Cu(111) (clean surface), ordered monolayer of the amine C10H6F17N (R-NH2 → RNH2*, R = 1H,1H,2H,2H-perfluorodecyl), 2.6 molecules per nm², 1 per cell / r²SCAN+rVV10 on rev-vdW-DF2 geometries (remark: this kind of calculation missed its lab check; such changes were mostly too negative) / change in work function on coating -1.06 eV
W(110) (clean surface), ordered monolayer of the alcohol C18H38O (R-OH → RO* + ½ H2, R = octadecyl), 3.54 molecules per nm², 1 per cell / BEEF-vdW on rev-vdW-DF2 geometries (remark: this kind of calculation missed its lab check; such changes were mostly too negative) / change in work function on coating -1.90 eV
bare anatase TiO2(101), ordered monolayer of the carboxylic acid C7H6O2 (R-COOH → RCOO* + H*, R = phenyl, H* on a surface anion), 2.58 molecules per nm², 1 per cell / optB88-vdW on rev-vdW-DF2 geometries (remark: this kind of calculation missed its lab check; such changes were mostly too negative) / change in work function on coating (the step in the vacuum level, with no band bending) -1.48 eV
pristine TiN(100), ordered monolayer of the carboxylic acid C11H5F17O2 (R-COOH → RCOO* + ½ H2, R = 1H,1H,2H,2H-perfluorodecyl), 2.8 molecules per nm², 1 per cell / optB88-vdW on rev-vdW-DF2 geometries (remark: this kind of calculation missed its lab check; such changes were mostly too negative; noisy by about 0.05 eV) / change in work function on coating 0.90 eV
bare Cu2O(111), ordered monolayer of the carboxylic acid C7H5F9O2 (R-COOH → RCOO* + H*, R = 1H,1H,2H,2H-perfluorohexyl, H* on a surface anion), 2.15 molecules per nm², 2 per cell / BEEF-vdW on rev-vdW-DF2 geometries (remark: this kind of calculation missed its lab check; such changes were mostly too negative; a non-stoichiometric surface may be more stable; protons moved, so the layer isn't quite the equation's product; includes a rearrangement of the surface) / change in work function on coating (the step in the vacuum level, with no band bending) -0.36 eV
bare wurtzite ZnO(10-10), ordered monolayer of the thiol C4H10S (R-SH → RS* + H*, R = butyl, H* on a surface anion), 4.47 molecules per nm², 3 per cell / optB88-vdW on rev-vdW-DF2 geometries (remark: this kind of calculation missed its lab check; such changes were mostly too negative) / change in work function on coating (the step in the vacuum level, with no band bending) -0.71 eV
Ru(0001) (clean surface), ordered monolayer of the phosphonic acid C6H7O3P (R-PO(OH)2 → RPO3H* + ½ H2, R = phenyl), 4.54 molecules per nm², 2 per cell / rev-vdW-DF2 (remark: this kind of calculation missed its lab check; such changes were mostly too negative) / change in work function on coating -2.79 eV
α-cristobalite SiO2(101) with 4.9 Q³ silanols per nm², ordered monolayer of the silanetriol C12H25F3O3Si (O-H* + R-Si(OH)3 → O-Si(OH)2R* + H2O, R = 12,12,12-trifluorododecyl), 4.9 molecules per nm², 2 per cell / rev-vdW-DF2 (remark: this kind of calculation missed its lab check; such changes were mostly too negative; the silanes aren't cross-linked) / change in work function on coating (the step in the vacuum level, with no band bending) 2.08 eV
bare monoclinic ZrO2(-111), ordered monolayer of the amine C18H39N (R-NH2 → RNH2*, R = octadecyl), 2.25 molecules per nm², 1 per cell / BEEF-vdW on rev-vdW-DF2 geometries (remark: this kind of calculation missed its lab check; such changes were mostly too negative) / change in work function on coating (the step in the vacuum level, with no band bending) -1.36 eV
Ni(111) (clean surface), ordered monolayer of the thiol C4H10S (R-SH → RS* + ½ H2, R = butyl), 5.5 molecules per nm², 2 per cell / BEEF-vdW on rev-vdW-DF2 geometries (remark: this kind of calculation missed its lab check; such changes were mostly too negative) / change in work function on coating -1.59 eV
Co(0001) (clean surface), ordered monolayer of the phosphonic acid C4H11O3P (R-PO(OH)2 → RPO3* + H2, R = butyl), 3.81 molecules per nm², 1 per cell / r²SCAN+rVV10 on rev-vdW-DF2 geometries (remark: this kind of calculation missed its lab check; such changes were mostly too negative) / change in work function on coating -0.82 eV
Ag(111) (clean surface), ordered monolayer of the phosphonic acid C8H19O3P (R-PO(OH)2 → RPO3H* + ½ H2, R = octyl), 3.47 molecules per nm², 1 per cell / r²SCAN+rVV10 on rev-vdW-DF2 geometries (remark: this kind of calculation missed its lab check; such changes were mostly too negative) / change in work function on coating -0.57 eV
bare (001) surface of the monoclinic polymorph of HfO2, ordered monolayer of the carboxylic acid C7H6O2 (R-COOH → RCOO* + H*, R = phenyl, H* on a surface anion), 2.53 molecules per nm², 2 per cell / rev-vdW-DF2 (remark: this kind of calculation missed its lab check; such changes were mostly too negative; includes a rearrangement of the surface) / change in work function on coating (the step in the vacuum level, with no band bending) -2.03 eV
Ta(110) (clean surface), ordered monolayer of the phosphonic acid C10H6F17O3P (R-PO(OH)2 → RPO3H* + ½ H2, R = 1H,1H,2H,2H-perfluorodecyl), 3.72 molecules per nm², 2 per cell / BEEF-vdW on rev-vdW-DF2 geometries (remark: this kind of calculation missed its lab check; such changes were mostly too negative) / change in work function on coating -1.56 eV
bare Pt(111), ordered monolayer of the thiol C4H10S (R-SH → RS* + ½ H2, R = butyl), 3.75 molecules per nm², 1 per cell / optB88-vdW on rev-vdW-DF2 geometries (remark: this kind of calculation missed its lab check; such changes were mostly too negative; noisy by about 0.05 eV) / change in work function on coating -2.06 eV
H-passivated Si(100)-2×1 surface with H–Si–Si–H dimers, ordered monolayer of the alkyne C12H5F17 (Si-H* + R-C≡CH → Si-CH=CHR*, R = 1H,1H,2H,2H-perfluorodecyl), 3.38 molecules per nm², 2 per cell / r²SCAN+rVV10 on rev-vdW-DF2 geometries (remark: this kind of calculation missed its lab check; such changes were mostly too negative) / change in work function on coating (the step in the vacuum level, with no band bending) 0.80 eV
clean α-Al2O3(0001) surface, ordered monolayer of the carboxylic acid C5H10O2 (R-COOH → RCOO* + H*, R = butyl, H* on a surface anion), 2.56 molecules per nm², 1 per cell / optB88-vdW on rev-vdW-DF2 geometries (remark: this kind of calculation missed its lab check; such changes were mostly too negative) / change in work function on coating (the step in the vacuum level, with no band bending) -0.99 eV
bare (001) surface of the monoclinic polymorph of WO3, ordered monolayer of the sulfonic acid C8H18O3S (R-SO3H → RSO3* + H*, R = octyl, H* on a surface anion), 3.69 molecules per nm², 2 per cell / r²SCAN+rVV10 on rev-vdW-DF2 geometries (remark: this kind of calculation missed its lab check; such changes were mostly too negative) / change in work function on coating (the step in the vacuum level, with no band bending) -0.30 eV